r²SCAN+rVV10 gives TlDySe2 (R-3m) (at 600 K) a frequency below which heat is carried (50%) of 36 cm-1 and a frequency below which heat is carried (90%) of 143 cm-1.

r²SCAN+U gives NiGa2TeO6 (C2/c) (calculated at 600 K) a frequency below which heat is carried (50%) of 56 cm-1 and a frequency below which heat is carried (90%) of 159 cm-1.